DFT results

Ba2ThS6 (P42/nmc)
functional: r2SCAN+rVV10
energy separation between the two highest valence bands: 0.00 eV

BaSnBr6 (C2/m)
functional: r2SCAN+rVV10
energy separation between the two highest valence bands: 0.44 eV